Calculations on O in place of one Al atom in the top plane of the Al-terminated γ-TiAl(110) surface (indices of the four-atom cell, O relaxes off the site) with rev-vdW-DF2 yield a z(O) − z(top atoms of clean surface) of 0.16 Å, an O displacement from the ideal lattice site of 1.44 Å, a d$_{min}$(O–Al) of 1.83 Å, a d$_{min}$(O–Ti) of 1.96 Å, a Bader charge of the oxygen atom of -1.40 e and a largest host-lattice atomic displacement u$_{max}$ of 0.59 Å.
With rev-vdW-DF2, we obtain for O in place of one Si atom 2.7 Å below the Si-terminated hexagonal MoSi2(10-11) surface (O relaxes off the site) (remark: metastable, as the impurity lies lower away from the site) a z(O) − z(top atoms of clean surface) of -1.37 Å, an O displacement from the ideal lattice site of 1.64 Å, a d$_{min}$(O–Si) of 1.73 Å, a Bader charge of the oxygen atom of -1.54 e and a largest host-lattice atomic displacement u$_{max}$ of 0.62 Å.
Calculations on O_Al in Al$_{3}$Ta(110) (Al termination, depth 5.3 Å) (O relaxes off the site) with rev-vdW-DF2 yield a z(O) − z(top atoms of clean surface) of -3.84 Å, an O displacement from the ideal lattice site of 2.10 Å, a d$_{min}$(O–Al) of 1.90 Å, a d$_{min}$(O–Ta) of 2.09 Å, a Bader charge of the oxygen atom of -1.77 e and a largest host-lattice atomic displacement u$_{max}$ of 0.17 Å.
With rev-vdW-DF2, we obtain for atomic O on the Si-terminated C54-TiSi2(111) surface (axes a < b < c, 1.5 O atoms/nm², most stable site) (remark: the clean surface is partly reconstructed) a z(O) − z(top atoms of clean surface) of 0.82 Å, a d$_{min}$(O–Si) of 1.64 Å, a d$_{min}$(O–Ti) of 1.92 Å and a Bader charge of the oxygen atom of -1.37 e.